formula, system, method, remark, result
cobalt disilicide, "(2 2 3)-oriented surface, fluorite-type, no reconstruction, stoichiometric stepped surface with (111) terraces ending in a full Si-Co-Si layer, edge termination ranked second in stability by PBEsol at the midpoint of the chemical potential range, minimum coordination number 5 (on Si)", GGA-PBEsol, not checked against measurements, work function 4.95 eV
methyl-terminated OSG (SiCOH) with Me/Si ≈ 0.67 (Si27C18O45H54 cell), "reaction Si-CH3 + NH3 → Si-NH2 + CH4 of one molecule with one Si-CH3 bond, site selected for a low-lying product state, Si–C distance 1.83 Å, first shell of 3 O and 1 C for the attacked Si, 3 H and 1 Si for the leaving C, Si–C–neighbor angles 110°, 111°, 113°", PBE0-D3(BJ) on r2SCAN+rVV10 geometries, the glass is a bond-switching model, "calculated gap of the cell at Γ (before the molecule comes) 7.88 eV; calculated gap of the cell at Γ (with the molecule beside it, before it reacts) 7.03 eV; calculated gap of the cell at Γ (at the transition state) 6.05 eV; calculated gap of the cell at Γ (in the product) 6.82 eV"